First-principles data

1. non-crystalline InGaZnO4, O atom (bonded to 1 In, 1 Ga and 1 Zn at 1.84 to 2.15 Å), defect-free, quenched sample 1: LAK on r2SCAN geometries (remark: such values missed their lab check; a learned potential made the glass) NQCC C_Q for ¹⁷O 4.47 MHz